HSE06 hybrid DFT run on Fe6AlIn3Si6 in P1 finished: density = 6.932 g/cm³, mean distance to the nearest neighbour = 2.311 Å, lattice constant a = 4.657 Å, lattice constant b = 6.542 Å, lattice constant c = 7.660 Å, mean distance from Al to its 13 nearest neighbours = 2.767 Å
r2SCAN meta-GGA run on Cu6HfZr2As6 in No. 162 finished: density of states within about 0.4 eV of the Fermi level = 0.177 states/eV per atom, energy of mixing from Cu2HfAs2 and Cu2ZrAs2 in the P-3m1 structure = 0.552 meV/atom
r2SCAN meta-GGA run on Hf5In3 in No. 65, neutral boron interstitial, 32-atom simulation cell finished: density of states within about 0.4 eV of the Fermi level = 0.709 states/eV per atom
PBEsol+DMFT run on V2SnO6 in No. 162 finished: largest lasting moment of a d shell in the paramagnet = 0.729 μB, largest instantaneous moment of a d shell = 1.560 μB
DFT-LDA run on MnRhCoZn in No. 216 (remark: doubtful: it includes the strain energy of another functional's geometry) finished: formation energy = -0.06 eV/atom
MACE-MPA-0 (machine-learned potential) run on Cs2Mn3Se4 in No. 72, bismuth dopant on a manganese site (site 1 of 2), sublattice concentration 1/12 (remark: not the ground state) finished: substitution energy = 0.87 eV
r²SCAN+rVV10 run on MoSn4S10 in No. 12, 2D sheet, 1 layer thick finished: cleavage energy = 0.28 J/m2
DFT (PBEsol) run on PbCuF4 in C2/m, (010) surface, 11.5 Å film finished: ionization energy = 6.98 eV
MS0 run on K2SCl6 in Fm-3m finished: hole mass (harmonic mean over directions) = 2.093 m_e
rev-vdW-DF2 run on L12 Pt3Sn finished: density of states within about 0.4 eV of the Fermi level = 0.365 states/eV per atom
DFT-LDA run on (110) IrRh2Pt surface in No. 123, film 3.8 angstroms in thickness finished: work function = 5.57 eV
DFT (PBEsol) run on RuIr4 in No. 166 finished: bulk modulus = 381 GPa
HSE06 hybrid DFT run on Ca3SiO in No. 74, palladium dopant on a calcium site (10-fold site), sublattice concentration 1/18 (remark: doubtful: it includes the strain energy of another functional's geometry) finished: substitution energy = 1.81 eV
DFT (PBEsol) run on hexagonal perovskite Ba5Nb4O15, indium dopant on a niobium site (3-fold site), sublattice concentration 1/4 finished: net spin moment of the cell = 2 μB, largest spin moment on one atom = 0.606 μB
DFT-LDA run on BaIrRh2In4 in R-3m, (10-10) surface, 5.2 Å film (remark: doubtful: it includes the strain energy of another functional's geometry) finished: surface energy = 1.23 J/m2
HISS run on (100) W2Al5 surface in No. 127, film 18.2 angstroms in thickness (remark: doubtful: it includes the strain energy of another functional's geometry) finished: surface energy = 2.38 J/m2
r²SCAN+rVV10 run on W2TiMoTe8 in No. 1, bismuth dopant on a molybdenum site, sublattice concentration 1/4 finished: density of states within about 0.4 eV of the Fermi level = 0.418 states/eV per atom
optB88-vdW run on rock-salt gallium mononitride in No. 225 finished: computed widest gap near the Fermi level = 0.449 eV, computed gap between filled and empty levels = 0.449 eV; vs experimental value: GaN (phase not stated): band gap 3.5 eV (direct, at low temperature)
HSE06 hybrid DFT run on MoN (molybdenum mononitride) in No. 63 finished: computed band gap = 0.00 eV; vs experimental value: MoN (hexagonal, ordered, P63mc): band gap 0 eV (a metal, no gap)
HSE06 hybrid DFT run on MgCd2S2Te in No. 8 finished: lattice constant a = 7.385 Å, lattice constant b = 4.264 Å, lattice constant c = 10.55 Å, density = 4.406 g/cm³, mean distance to the nearest neighbour = 2.582 Å, mean distance from Te to its 4 nearest neighbours = 2.764 Å
r2SCAN meta-GGA run on Gd3InO6 in No. 36, tin dopant on an indium site, sublattice concentration 1/4 finished: substitution energy = 1.17 eV
PET-OMat-S+D3(BJ) (machine-learned potential) run on Sb2Se2Te in No. 166, iodine dopant on a tellurium site, sublattice concentration 1/7 finished: substitution energy = -0.49 eV
r²SCAN+rVV10 run on IrNiO4 in No. 109 finished: density of states within about 0.4 eV of the Fermi level = 0.447 states/eV per atom, spin polarisation near the Fermi level = 16.04 %, largest spin moment on one atom = 1.076 μB
r2SCAN meta-GGA run on (100) CoPt2Ni surface in No. 139, film 5.7 angstroms in thickness finished: net magnetic moment = 1.02 μB/atom